Calculated properties

r²SCAN+rVV10 with HSE06 band edges predicts that R-3m Sr2NBr(10-11) on I-42d CuGaS2(110) has a valence offset (film less substrate) of 1.36 eV and a conduction offset (film less substrate) of 2.06 eV.
r²SCAN+rVV10 with HSE06 band edges predicts that P-4m2 AlInAs2(100) [zincblende (110)] on Ibam Ba2ZnAs2(110), fit 2 has a valence offset (film less substrate) of -0.788 eV and a conduction offset (film less substrate) of -0.507 eV.
r²SCAN+rVV10 with HSE06 band edges gives a film of InGaSb2 (100) [zincblende (110)] on P (010) a valence offset (film less substrate) of 0.0820 eV and a conduction offset (film less substrate) of -0.198 eV.
r²SCAN+rVV10 with HSE06 band edges gives a film of SrAl4O7 (110) on MgSe (100) a valence offset (film less substrate) of -2.39 eV and a conduction offset (film less substrate) of 0.667 eV.
r²SCAN+rVV10 with HSE06 band edges predicts that a film of AgAlS2 (110) on Si (110), lattice match 2 has a valence offset (film less substrate) of -1.63 eV and a conduction offset (film less substrate) of 0.445 eV.
r²SCAN+rVV10 with HSE06 band edges gives a film of Sr2GeSe4 (010) on InGaAs2 (100) [zincblende (110)] a valence offset (film less substrate) of -1.07 eV and a conduction offset (film less substrate) of 1.00 eV.
r²SCAN+rVV10 with HSE06 band edges predicts that P-4m2 AlInAs2(001) [zincblende (100)] on C2/m Ga2O3(100) has a valence offset (film less substrate) of 3.27 eV and a conduction offset (film less substrate) of 0.504 eV.
r²SCAN+rVV10 with HSE06 band edges predicts that Pnna GeAsSe(001) on Pca21 ZrO2(100), fit 2 has a valence offset (film less substrate) of 1.71 eV and a conduction offset (film less substrate) of -1.52 eV.
r²SCAN+rVV10 with HSE06 band edges gives a film of SrAu2O4 (110) on CuInS2 (110) a valence offset (film less substrate) of -0.751 eV and a conduction offset (film less substrate) of 1.19 eV.
r²SCAN+rVV10 with HSE06 band edges gives a film of Ba5Ta4O15 (0001) on hexagonal GaN (11-20) a valence offset (film less substrate) of -1.66 eV and a conduction offset (film less substrate) of -0.507 eV.
r²SCAN+rVV10 with HSE06 band edges gives a film of AlF3 (10-11) on Ca3BN3 (110) a valence offset (film less substrate) of -6.00 eV and a conduction offset (film less substrate) of 3.46 eV.
r²SCAN+rVV10 with HSE06 band edges predicts that F-43m InSb(111)B on R-3 La4Ti3O12(0001), fit 2 has a valence offset (film less substrate) of 3.62 eV and a conduction offset (film less substrate) of -0.783 eV.
r²SCAN+rVV10 with HSE06 band edges predicts that a film of Rb2S3 (010) on Ba2ZnSb2 (011) has a valence offset (film less substrate) of -2.01 eV and a conduction offset (film less substrate) of -0.235 eV.
r²SCAN+rVV10 with HSE06 band edges gives a film of GaP (110) on Si (110), lattice match 2 a valence offset (film less substrate) of -0.419 eV and a conduction offset (film less substrate) of 0.678 eV. As measured, the interface of GaP with Si has a conduction band offset of 0.1 eV (in size, film, (111) face, MBE-grown Si/GaP(111) heterojunction, C-V profiling). As measured, the interface of Si with GaP has a valence band offset of 0.8 eV (Si's edge is the higher, (110) face, amorphous or crystalline Si on GaP(110), photoemission).
r²SCAN+rVV10 with HSE06 band edges gives a film of Si2N2O (110) on rhombohedral Ga2O3 (01-12) a valence offset (film less substrate) of 1.02 eV and a conduction offset (film less substrate) of 3.04 eV.
r²SCAN+rVV10 with HSE06 band edges gives I41/a CaZnF4(001) on P4/nmm WO3(001) a valence offset (film less substrate) of -1.10 eV and a conduction offset (film less substrate) of 5.06 eV.